crystal & system & functional & ΔE for the lowest-energy As↔Ir site swap [eV] \\
\hline
half-Heusler ZrIrAs & elements: As and Ir & r2SCAN meta-GGA & 5.78 \\